Computed values

At the transition-state theory on optB88-vdW//r2SCAN+rVV10 level, the reaction [C5H8O2]H* + RuO4 → [C5H8O2]ORuO2(OH)* at a full inhibitor layer of pivalic acid (bound by tBuCOOH + NH2* → C5H9O2* + NH3; 3.4 per nm²), less one molecule per cell, on a-Si3N4 with 4.3 NH2/nm² and 4.3 NH/nm² (in-plane cell area 1.16 nm², pressure of the gas 10 Pa) (remark: not checked against measurements; an unconfirmed saddle; its edge-sharing tetrahedra may be unusually reactive; one patch of a glass that a learned potential made; the slab has a lower form; with estimated vibrations) shows an Arrhenius activation energy of the surface reaction starting from the adsorbed state at 250 °C of 1.17 eV, a lg(k/s⁻¹) for the reaction starting from the adsorbed state, 250 °C of 0.5, a common logarithm of the rate coefficient for the reverse process (per second) at 250 °C of -2.5 and a log10 of the reactive sticking probability at 250 °C of -8.0.

According to transition-state theory on rev-vdW-DF2//r2SCAN+rVV10, the reaction O-H* + Ru(EtCp)(NC4H4) → O-Ru(EtCp)* + pyrrole (Ru(EtCp)(NC4H4) = (ethylcyclopentadienyl)(pyrrolyl)ruthenium) at a full inhibitor layer of acetic acid (bound by AcOH + OH* → C2H3O2* + H2O; 3.4 per nm²) on amorphous SiO2 with 4.1 OH/nm² (in-plane cell area 1.45 nm², pressure of the gas 10 Pa) (remark: not checked against measurements; from a constrained structure, not a true saddle; one patch of a glass that a learned potential made; the slab has a lower form; with estimated vibrations) has an Arrhenius activation energy of the surface reaction starting from the adsorbed state at 250 °C of 2.32 eV, a lg(k/s⁻¹) for the reaction starting from the adsorbed state, 250 °C of -10.5, a common logarithm of the rate coefficient for the reverse process (per second) at 250 °C of 2.0 and a log10 of the reactive sticking probability at 250 °C of -23.5.

According to transition-state theory on r2SCAN+rVV10, the reaction nPrCOOH → C4H7O2* + H* (by O-H scission; nPrCOOH = butanoic acid) on clean Cu(111) (in-plane cell area 0.88 nm², pressure of the gas 10 Pa) (remark: this method missed its lab check on sticking probabilities) has an Arrhenius activation energy of the surface reaction starting from the adsorbed state at 250 °C of 0.49 eV, a log10(A / s⁻¹) for the reaction from the adsorbed state at 250 °C of 12.8, a lg(k/s⁻¹) for the reaction starting from the adsorbed state, 250 °C of 8.2, a common logarithm of the rate coefficient for the reverse process (per second) at 250 °C of 3.1 and a log10 of the reactive sticking probability at 250 °C of -1.5.

At the transition-state theory on r2SCAN+rVV10 level, the reaction Hf(NMe2)4 → C8H23HfN4* + H* (by C-H scission; Hf(NMe2)4 = tetrakis(dimethylamido)hafnium) at a full inhibitor layer of trichloro(propyl)silane (bound by Si(nPr)Cl3 → SiC3H7Cl* + 2 Cl*; 1.3 per nm²), less one molecule per cell, on clean Ru(0001) (in-plane cell area 1.57 nm², pressure of the gas 10 Pa) (remark: not checked against measurements; the inhibitors move aside, over an unknown barrier; with estimated vibrations) shows an Arrhenius activation energy of the surface reaction starting from the adsorbed state at 250 °C of 0.48 eV, a log10(A / s⁻¹) for the reaction from the adsorbed state at 250 °C of 13.1, a lg(k/s⁻¹) for the reaction starting from the adsorbed state, 250 °C of 8.5, a common logarithm of the rate coefficient for the reverse process (per second) at 250 °C of 3.8 and a log10 of the reactive sticking probability at 250 °C of 0.0.

At the transition-state theory on ωB97M-V//r2SCAN+rVV10 level, the reaction O-H* + HfI4 → O-HfI3* + HI at a full inhibitor layer of (dimethylamino)trimethylsilane (bound by SiMe3(NMe2) + H* → SiC3H9* + C2H7N; 2.5 per nm²), less one molecule per cell, on amorphous HfO2 with 6.7 OH/nm² (in-plane cell area 1.19 nm², pressure of the gas 10 Pa) (remark: not checked against measurements; a higher saddle may lie on the way; a lower path may exist; from a constrained structure, not a true saddle; one patch of a glass that a learned potential made; the rate leaves out the wait in a deeper state, so may be far too fast; the top may be a constrained point on the way into the layer; with estimated vibrations) shows an Arrhenius activation energy of the surface reaction starting from the adsorbed state at 250 °C of 1.22 eV, a lg(k/s⁻¹) for the reaction starting from the adsorbed state, 250 °C of 1.8, a common logarithm of the rate coefficient for the reverse process (per second) at 250 °C of -3.1 and a log10 of the reactive sticking probability at 250 °C of -0.4.

According to transition-state theory on rev-vdW-DF2//r2SCAN+rVV10, the reaction O-H* + MoO2Br2 → O-MoO2Br* + HBr on amorphous Al2O3 with 7.2 OH/nm² (in-plane cell area 1.11 nm², pressure of the gas 10 Pa) (remark: this method missed its lab check on sticking probabilities; includes a surface proton's move; one patch of a glass that a learned potential made; other bonds change too; the slab has a lower form) has an Arrhenius activation energy of the surface reaction starting from the adsorbed state at 250 °C of 0.53 eV and a lg(k/s⁻¹) for the reaction starting from the adsorbed state, 250 °C of 8.2.

At the transition-state theory on optB88-vdW//r2SCAN+rVV10 level, the reaction C4H9* + NH3 → C4H10 + NH2* at a full inhibitor layer of butanethiol (bound by BuSH → C4H9* + S* + ½ H2; 2.7 per nm²) on clean W(110) (in-plane cell area 1.48 nm², pressure of the gas 10 Pa) (remark: r2SCAN+rVV10 missed its lab check on layers' densities and losses; includes a rearrangement of the surface) shows an Arrhenius activation energy of the surface reaction starting from the adsorbed state at 250 °C of 0.76 eV and a lg(k/s⁻¹) for the reaction starting from the adsorbed state, 250 °C of 6.5.

According to transition-state theory on HSE06-D3(BJ)//r2SCAN+rVV10, the reaction Si-H* + SiHCl3 → Si-Cl* + SiH2Cl2 on Si(110) slab with one H adsorbed on each Si atom of the top layer (in-plane cell area 1.25 nm², pressure of the gas 10 Pa) (remark: r2SCAN+rVV10 missed its lab check on sticking probabilities) has an Arrhenius activation energy of the surface reaction starting from the adsorbed state at 250 °C of 1.86 eV, a lg(k/s⁻¹) for the reaction starting from the adsorbed state, 250 °C of -6.1, a common logarithm of the rate coefficient for the reverse process (per second) at 250 °C of -6.8 and a log10 of the reactive sticking probability at 250 °C of -19.1.

At the transition-state theory on r2SCAN+rVV10 level, the reaction OH* + Hacac → acac* + H2O (Hacac = acetylacetone (enol)) on TiN(111) with θ(O) = 1 at the next N sites and θ(H) = 1/3 on top of the O (in-plane cell area 0.93 nm², pressure of the gas 10 Pa) (remark: this method missed its lab check on sticking probabilities; a higher saddle may lie on the way) shows an Arrhenius activation energy of the surface reaction starting from the adsorbed state at 250 °C of 3.00 eV, a log10(A / s⁻¹) for the reaction from the adsorbed state at 250 °C of 13.3, a lg(k/s⁻¹) for the reaction starting from the adsorbed state, 250 °C of -15.6, a common logarithm of the rate coefficient for the reverse process (per second) at 250 °C of -5.6 and a log10 of the reactive sticking probability at 250 °C of -24.4.

According to transition-state theory on r2SCAN+rVV10, the reaction Ru(EtCp)2 → C14H17Ru* + H* (by C-H scission; Ru(EtCp)2 = bis(ethylcyclopentadienyl)ruthenium) at a full inhibitor layer of acetic acid (bound by AcOH → C2H3O2* + ½ H2; 6.8 per nm²), less one molecule per cell, on clean Co(0001) (in-plane cell area 1.47 nm², pressure of the gas 10 Pa) (remark: not checked against measurements; with estimated vibrations) has an Arrhenius activation energy of the surface reaction starting from the adsorbed state at 250 °C of 1.13 eV, a log10(A / s⁻¹) for the reaction from the adsorbed state at 250 °C of 13.1, a lg(k/s⁻¹) for the reaction starting from the adsorbed state, 250 °C of 2.2, a common logarithm of the rate coefficient for the reverse process (per second) at 250 °C of 5.8 and a log10 of the reactive sticking probability at 250 °C of -13.5.

At the transition-state theory on ωB97M-V//r2SCAN+rVV10 level, the reaction OH* + AcOH → OAc* + H2O (AcOH = acetic acid) on amorphous MoO3 slab with a surface OH density of 4.1 per nm², modeling the native oxide on molybdenum (in-plane cell area 1.46 nm², pressure of the gas 10 Pa) (remark: r2SCAN+rVV10 missed its lab check on sticking probabilities; a lower path may exist; one patch of a glass that a learned potential made) shows an Arrhenius activation energy of the surface reaction starting from the adsorbed state at 250 °C of 0.56 eV, a lg(k/s⁻¹) for the reaction starting from the adsorbed state, 250 °C of 6.9, a common logarithm of the rate coefficient for the reverse process (per second) at 250 °C of 11.5 and a log10 of the reactive sticking probability at 250 °C of -2.0.

At the transition-state theory on rev-vdW-DF2//r2SCAN+rVV10 level, the reaction O-H* + MoCl5 → O-MoCl4* + HCl at a full inhibitor layer of (dimethylamino)trimethylsilane (bound by SiMe3(NMe2) + H* → SiC3H9* + C2H7N; 3.9 per nm²), less one molecule per cell, on amorphous Ta2O5 with 4.7 OH/nm² (in-plane cell area 1.27 nm², pressure of the gas 10 Pa) (remark: not checked against measurements; from a constrained structure, not a true saddle; one patch of a glass that a learned potential made; the slab has a lower form; the true top may be higher; with estimated vibrations) shows an Arrhenius activation energy of the surface reaction starting from the adsorbed state at 400 °C of 1.41 eV, a lg(k/s⁻¹) for the reaction starting from the adsorbed state, 400 °C of 1.8 and a log10 of the reactive sticking probability at 400 °C of -12.5.